Calculated properties

thermal ALD of NiAl on Al-terminated NiAl(100) from NiCp(NO), then Al(CH3)2Cl, then H2, doses: 10 Pa for 2 s then 100 Pa for 10 s then 100 Pa for 10 s, with 5 s purges by a mean-field microkinetic model on r²SCAN+rVV10//rev-vdW-DF2 (worse than guessing on published processes) (remark: this model missed its lab check; growth from the precursor alone may be false; the precursor already loosens a ligand as it lands; the model has no sink for the precursor's carbon, so any that stays limits growth; saturation is unsure, as dense layers rebuild the surface; no growth of NiAl, with solid Al2O3 favoured; that may be false, as this functional puts deposition too far uphill; not yet steady) => net number of Al atoms deposited per unit area per cycle at 100 °C 0.00 atoms/nm², net number of Ni atoms deposited per unit area per cycle at 100 °C 0.00 atoms/nm²
thermal atomic layer deposition of RuAl from Ru<sub>3</sub>(CO)<sub>12</sub> followed by AlH(CH<sub>3</sub>)<sub>2</sub> on the mixed Al/Ru-terminated RuAl(110) surface, doses: 10 Pa for 2 s then 100 Pa for 10 s, with 5 s purges by a mean-field microkinetic model on rev-vdW-DF2 (worse than guessing on published processes) (remark: this model missed its lab check; growth from the precursor alone may be false; the model has no sink for the precursor's carbon, so any that stays limits growth; saturation is unsure, as dense layers rebuild the surface; no growth of RuAl, with solid C favoured; that may be false, as this functional puts deposition too far uphill; not yet steady) => net number of Al atoms deposited per unit area per cycle at 200 °C 0.065 atoms/nm², net number of Ru atoms deposited per unit area per cycle at 200 °C 0.00 atoms/nm²
Ni<sub>2</sub>Al<sub>3</sub> grown by thermal ALD on Al-terminated Ni<sub>2</sub>Al<sub>3</sub>(10-11) with the pulse sequence Ni(iPr-amd)2 → Al(CH<sub>3</sub>)<sub>2</sub>Cl → H<sub>2</sub>, doses: 10 Pa for 2 s then 100 Pa for 10 s then 100 Pa for 10 s, with 5 s purges, iPr-amd: N,N'-diisopropylacetamidinate by a mean-field microkinetic model on RPBE//rev-vdW-DF2 (worse than guessing on published processes) (remark: this model missed its lab check; the precursor already loosens a ligand as it lands; the model has no sink for the precursor's carbon, so any that stays limits growth; saturation is unsure, as dense layers rebuild the surface; no growth of Ni2Al3, with solid AlN favoured; that may be false, as this functional puts deposition too far uphill; not yet steady) => net number of Al atoms deposited per unit area per cycle at 200 °C 0.00 atoms/nm², net number of Ni atoms deposited per unit area per cycle at 200 °C 0.00 atoms/nm²
thermal ALD of CuAl2 on Al-terminated θ-CuAl2(001) from [Cu(Me-amd)]2, then Al(CH3CH(CH2)CH3)3, doses: 10 Pa for 2 s then 100 Pa for 10 s, with 5 s purges, Me-amd: N,N'-dimethylacetamidinate by a mean-field microkinetic model on optB88-vdW//rev-vdW-DF2 (worse than guessing on published processes) (remark: this model missed its lab check; growth from the precursor alone may be false; the precursor already loosens a ligand as it lands; the model has no sink for the precursor's carbon, so any that stays limits growth; saturation is unsure, as dense layers rebuild the surface; no growth of CuAl2, with solid AlN favoured; that may be false, as this functional puts deposition too far uphill; the co-reactant alone keeps depositing its own metal; not yet steady; a gap in growth may be false, as a full layer can jam in the model) => net number of Al atoms deposited per unit area per cycle at 400 °C 0.031 atoms/nm², net number of Cu atoms deposited per unit area per cycle at 400 °C 0.00 atoms/nm²
thermal ALD of ZrAl3 on Al-terminated D023-ZrAl3(110) from ZrCpCl3, then AlCl3, then H2, doses: 10 Pa for 2 s then 100 Pa for 10 s then 100 Pa for 10 s, with 5 s purges by a mean-field microkinetic model on r²SCAN+rVV10//rev-vdW-DF2 (worse than guessing on published processes) (remark: this model missed its lab check; the model has no sink for the precursor's carbon, so any that stays limits growth; etching, with solid ZrC favoured; that may be false, as this functional puts deposition too far uphill) => net number of Al atoms deposited per unit area per cycle at 400 °C -0.49 atoms/nm², net number of Zr atoms deposited per unit area per cycle at 400 °C -0.16 atoms/nm²
thermal ALD of CoAl on Al/Co-terminated CoAl(110) from Co(tmeda)Cl2, then AlH(CH3)2, doses: 10 Pa for 2 s then 100 Pa for 10 s, with 5 s purges, tmeda: tetramethylethylenediamine by a mean-field microkinetic model on r²SCAN+rVV10//rev-vdW-DF2 (worse than guessing on published processes) (remark: this model missed its lab check; the model has no sink for the precursor's carbon, so any that stays limits growth; the slab's lower magnetic state isn't used; no growth of CoAl, with solid C favoured; that may be false, as this functional puts deposition too far uphill) => net number of Al atoms deposited per unit area per cycle at 100 °C 0.00 atoms/nm², net number of Co atoms deposited per unit area per cycle at 100 °C 0.00 atoms/nm²